Simulation summary

Q: What does PBEsol+DMFT give for Mg5MnS6 (magnesium manganese sulfide) in #12?
A: The largest lasting moment of a d shell in the paramagnet is 4.812 μB and the largest instantaneous moment of a d shell is 4.831 μB.